First-principles data

Formula, Symmetry, System, Method, Energy relative to the C2 order with 100% unlike pairs [meV/atom]
LaO₇Si₂Y, C2/m, C2 atomic arrangement with 67% mixed pairs, HSE06, 0.971